Computed values

Within the study of adsorption in HSE06 (starting from r2SCAN's structures), ordered chalcopyrite zinc tin phosphide(102) is found to have an E_ads of CO (HSE06) of -0.90 eV.

Within the study of adsorption in HSE06 (starting from r2SCAN's structures), Sn₂Pd₃(010) (Ibam) (slab: large) is found to have an E_ads of CO (HSE06) of -0.388 eV.

Within the study of adsorption in HSE06 (starting from r2SCAN+rVV10's structures), ZnHgSe₂(001) (P4̄m2) is found to have an E_ads of CO (HSE06) of -0.03 eV.

The (001) surface of Cu2MgSnTe4 (I-42m) was studied in the study of adsorption in HSE06 (starting from r2SCAN's structures), where its E_ads of CO (HSE06) equals -0.39 eV.